Computed values

| crystal | case | method | minimum Ti-Al distance [Å] | minimum Ti-Ni distance [Å] | Ti solute Bader net charge [e] | grain boundary expansion relative to the clean boundary, measured along the boundary normal [Å] |
|---|---|---|---|---|---|---|
| Ti substituting for Ni at the Σ3 (111)[1-10] symmetric tilt grain boundary in CsCl-type NiAl | 1.76 solute atoms per nm² | r2SCAN meta-GGA | 2.60 | 2.64 | 1.10 | 0.07 |